Calculated properties

With HSE06 on r2SCAN geometries, we obtain for an O atom (bonded to 2 In, 1 Ga and 1 Zn; to 1 In, 1 Ga and 2 Zn without the defect; 2.00 Å from the defect) at an O vacancy holding one H (charge +1; as H on metal; the missing O was bonded to 1 In and 2 Zn; nearest metals Zn at 1.8 Å, In at 2.2 Å, Zn at 2.3 Å, In at 2.8 Å and Ga at 3.1 Å) in melt-quenched amorphous InGaZnO$_{4}$ (quench rate 270 K/ps) (remark: such values missed their lab check; a learned potential made the glass; includes a lasting rearrangement of the glass) a quadrupole coupling C_Q of ¹⁷O of -2.43 MHz.